{"compound": "gas-phase ligand exchange Ti(N(CH3)2)4 + AlH(CH3)2 → TiH(N(CH3)2)3 + Al(N(CH3)2)(CH3)2", "method": "r2SCAN-D4//ωB97X-D3(BJ)", "remark": "not checked against measurements", "H(products) − H(reactants) at 298 K [kJ/mol]": 2.5}